SrCa2Mg2In2 (R-3m) was studied in r²SCAN, where its formation energy equals -0.37 eV/atom.